First-principles data

homogeneous gas reaction in which VOCl3 and Al(C2H5)3 swap ligands to yield VO(C2H5)Cl2 and Al(C2H5)2Cl by ωB97M-V//ωB97X-D3(BJ) -> Eckart tunneling factor at the highest transition state (100 °C) 1, Eckart tunneling factor at the highest transition state (200 °C) 1, Eckart tunneling factor at the highest transition state (300 °C) 1, Eckart tunneling factor at the highest transition state (400 °C) 1
protolysis of Al(CH3CH(CH3)O)(CH3)F by HF in the gas phase, giving Al(CH3CH(CH3)O)F2 and CH4 by ωB97M-V//ωB97X-D3(BJ) -> Eckart tunneling factor at the highest transition state (100 °C) 1, Eckart tunneling factor at the highest transition state (200 °C) 1, Eckart tunneling factor at the highest transition state (300 °C) 1, Eckart tunneling factor at the highest transition state (400 °C) 1
the gas-phase oxidative addition Ru(C6H6) + HF → RuH(C6H6)F by ωB97M-V//ωB97X-D3(BJ) (ωB97X-V for some structures) -> Eckart tunneling factor at the highest transition state (100 °C, triplet path) 2.1, Eckart tunneling factor at the highest transition state (200 °C, triplet path) 1.6, Eckart tunneling factor at the highest transition state (300 °C, triplet path) 1.4, Eckart tunneling factor at the highest transition state (400 °C, triplet path) 1.2
gas-phase ligand exchange Ni(CH2CHCH2)Cp + SiH2I2 → NiCpI + SiH2ICH2CHCH2 by ωB97M-V//ωB97X-D3(BJ) -> Eckart tunneling factor at the highest transition state (100 °C, triplet path) 1, Eckart tunneling factor at the highest transition state (200 °C, triplet path) 1, Eckart tunneling factor at the highest transition state (300 °C, triplet path) 1, Eckart tunneling factor at the highest transition state (400 °C, triplet path) 1